1. Ti₅Mo₆Cu (Immm, no. 71): MACE-MPA-0 (machine-learned potential) bulk modulus B 138 GPa
2. MnRhAu (P4/nmm, no. 129): MACE-MPA-0 (machine-learned potential) bulk modulus B 136 GPa
3. ordered Mg₀.₅Cd₀.₅S (P4/mmm, no. 123), cell parameters taken from MgCdSe₂: DFT-LDA bulk modulus B 46 GPa
4. Ta₅WCo₄ (P4/mmm, no. 123): MACE-MPA-0 (machine-learned potential) bulk modulus B 218 GPa